[DFT (PBE)] CdSnMoO6 in P312, neutral Li at an interstitial site, 27-atom host supercell, chemical potentials taken from the elemental phases: defect formation enthalpy ΔHf = -2.49 eV
[DFT (PBEsol)] TaNbO5 in Pmm2, neutral missing Nb atom, 28-atom host supercell, chemical potentials taken from the elemental phases (remark: doubtful: it includes the strain energy of another functional's geometry): defect formation enthalpy ΔHf = 12.74 eV